- Fe_5 on the (101) face of α-cristobalite SiO₂, single silanol number 4.9 OH/nm², lowest-energy structure found, unreacted with the surface: r²SCAN+rVV10 (remark: this method missed its lab check; may include a change of the surface itself; rests on an intact structure that is metastable against reacting with the surface) binding energy of one atom to the rest of the adsorbed cluster, relative to an isolated adatom (positive if bound) 2.73 eV